N4 Si3, N knock-on, β-Si3N4 structure, off the threefold axes, bonded to 3 Si, 182-atom cell at 0 K, kicked about 3° off [0001], 34° from pointing at a bonded neighbour, on a line that passes 0.1 Å from the N atom 2.9 Å ahead, one trajectory after a recoil of 20.6 eV | r2SCAN molecular dynamics | displacement of the primary knock-on atom from its lattice site at 2.73 fs: 0.45 angstrom | displacement of the primary knock-on atom from its lattice site at 3.47 fs: 0.55 angstrom | displacement of the primary knock-on atom from its lattice site at 5.14 fs: 0.77 angstrom | displacement of the primary knock-on atom from its lattice site at 8.11 fs: 1.05 angstrom | displacement of the primary knock-on atom from its lattice site at 12.48 fs: 1.40 angstrom | displacement of the primary knock-on atom from its lattice site at 18.94 fs: 1.76 angstrom
Al2O3, recoiling Al atom, corundum structure, bonded to 6 O, 190-atom cell at 0 K, kicked about 3° off the line of one of its bonds, away from that neighbour, 14° from pointing at a bonded neighbour, 61° from the c axis, on a line that passes 0.5 Å from the O atom 1.9 Å ahead, one trajectory after a recoil of 29.7 eV | r2SCAN molecular dynamics | displacement of the primary knock-on atom from its lattice site at 3.92 fs: 0.56 angstrom | displacement of the primary knock-on atom from its lattice site at 4.76 fs: 0.67 angstrom | displacement of the primary knock-on atom from its lattice site at 7.77 fs: 0.98 angstrom | displacement of the primary knock-on atom from its lattice site at 10.79 fs: 1.15 angstrom | displacement of the primary knock-on atom from its lattice site at 16.36 fs: 1.36 angstrom | displacement of the primary knock-on atom from its lattice site at 25.21 fs: 1.62 angstrom